extra Ni atom in hydrogenated amorphous silicon carbide (SiC:H) with 42% H, charge +2, mean over cells' lowest sites | r²SCAN (remark: the glass is a bond-switching model) | total magnetic moment 0.0 μB
N on Si's site with added H near the interface of SiO2 on Si0.75Ge0.25(001) strained to Si, 8.1 Å into the Si0.75Ge0.25 from interface 1 | HSE06 (remark: one site in one model) | total spin magnetization in charge state +1 1 μB | largest atomic Hirshfeld spin population, on Si, charge state +1 0.42 μB
N on O's site near the interface of monoclinic HfO2(001) on amorphous SiO2, 0.5 Å into the monoclinic HfO2 from interface 2, at a site bonded to 2 Hf + 1 Si | HSE06 (remark: one site in one model) | total spin magnetization in charge state -1 0.00 μB | shortest interatomic distance from the N atom to a bonded neighbour, Si, charge state -1 1.701 Å | q_IAO(N), charge state -1 -1.04 e
interstitial hydrogen close to the interface between pseudomorphic Al₀.₅Ga₀.₅N and GaN(0001), 2.7 Å into the GaN from interface 1, the Ga face, (0001), of GaN against Al0.5Ga0.5N, bonded to 1 N at charge +1, bonded to 3 Ga at charge -1 | HSE06 (remark: one site in one model) | total spin magnetization in charge state -1 0.00 μB | shortest interatomic distance from the H atom to a bonded neighbour, Ga, charge state -1 1.833 Å | q_IAO(H), charge state -1 -0.25 e
an As vacancy near the interface of pseudomorphic In0.5Ga0.5As on InP(001), 6.6 Å into the In0.5Ga0.5As from interface 1, at a site bonded to 2 Ga + 2 In | HSE06 (remark: one site in one model; the defect moves or rebonds away from this site) | total spin magnetization in charge state -3 0.00 μB | closest Ga···In approach across the vacancy at charge state -3 2.66 Å
one Cl atom on free-standing monolayer h-BN with a four-atom hole (one B and its three neighbours), at the transition state for passing through | r2SCAN+rVV10 (remark: bonds of the sheet break open) | total spin magnetic moment 1 μB
Si on Hf's site near the interface of Hf0.5Zr0.5O2/SiO2 on Si(001), 0.8 Å into the amorphous SiO2 from interface 2, the first interface of SiO2 with Hf0.5Zr0.5O2, at a site bonded to 5 O | HSE06 (remark: one site in one model) | total spin magnetization in charge state -1 1 μB | shortest interatomic distance from the Si atom to a bonded neighbour, O, charge state -1 1.699 Å | q_IAO(Si), charge state -1 1.33 e | largest atomic Hirshfeld spin population, on Si, charge state -1 0.63 μB
F added to a regular As-As bond near the interface of Al₂O₃ on the As-terminated (001) face of GaAs, 1.0 Å into the GaAs from interface 1, the upper As-terminated (001) face of GaAs against Al2O3 | HSE06 (remark: one site in one model; the passivant doesn't stay bonded at the defect; the defect moves or rebonds away from this site) | total spin magnetization in charge state 0 1 μB | shortest interatomic distance from the F atom to a bonded neighbour, Al, charge state 0 1.681 Å | q_IAO(F), charge state 0 -0.59 e | largest atomic Hirshfeld spin population, on As, charge state 0 0.63 μB
one Cl atom on free-standing graphene with a divacancy whose 4 rim atoms each carry one H, where it lands | HSE06-D3(BJ) on r2SCAN+rVV10 geometries | total spin magnetic moment 1 μB
interstitial H near the Ge(111)/GeO₂ interface, 2.2 Å into the amorphous GeO2 from interface 1, bonded to 1 O at charge +1, bonded to 1 O at charge -1 | HSE06 (remark: one site in one model) | total spin magnetization in charge state +1 0.00 μB | shortest interatomic distance from the H atom to a bonded neighbour, O, charge state +1 1.022 Å | q_IAO(H), charge state +1 0.39 e
Si_2Ge≡Ge• dangling bond with added F, near the SiO₂/relaxed Si₀.₅Ge₀.₅(001) interface, 0.9 Å into the Si0.5Ge0.5 from interface 1 | HSE06 (remark: one site in one model; the passivant doesn't stay bonded at the defect; the defect moves or rebonds away from this site) | total spin magnetization in charge state -1 1 μB | shortest interatomic distance from the F atom to a bonded neighbour, Si, charge state -1 1.668 Å | q_IAO(F), charge state -1 -0.58 e | largest atomic Hirshfeld spin population, on Ge, charge state -1 0.56 μB
interstitial O near the interface of amorphous ZrO2 on amorphous Al2O3, 0.2 Å into the amorphous Al2O3 from interface 2, bonded to 1 Al + 1 O + 2 Zr at charge 0, bonded to 2 Al + 1 Zr at charge -2 | HSE06 (remark: one site in one model) | total spin magnetization in charge state 0 0.00 μB | d_min of the O atom (bond to O, q = 0) 1.443 Å | q_IAO(O), charge state 0 -0.42 e